DFT results

Compound & Symmetry & Theory & Bulk modulus B$_0$ [GPa] \\
\hline
Cu4Hg2SiGeS8 & Pm & SevenNet-l3i5 (machine-learned potential) & 66 \\
CoPtMo$_2$ & Pmm2 & PET-OMat-S (machine-learned potential) & 235 \\
IrW$_3$ & Pm$\bar{3}$n & r2SCAN meta-GGA & 335 \\
MgY2SiO6 & R-3 & DFT (PBEsol) & 174 \\